When tetragonal La2Pd3Ga4Al (space group P-4m2) is calculated with DFT-r2SCAN, the hyperbolic bandwidth is 0.00 eV and the interband ε2 averaged over 800–2500 nm is 38.